crystal	space group	functional	volume [Å³/atom]
AlAu6Ti5	Immm, no. 71	r²SCAN	17
Y3La2Ca2	Cmmm, no. 65	r²SCAN	37
LaCuS2O8	P-3m1, no. 164	r²SCAN	14
EuCaH2I2	P4mm, no. 99	r2SCAN+rVV10	24
Ru6NiNb5	Immm, no. 71	r²SCAN	15
HfBaCl6	C2/c, no. 15	r2SCAN+rVV10	28
Pu3NpK3Se8	R-3m, no. 166	r2SCAN+rVV10	32
YGe2	Cmcm	r²SCAN	21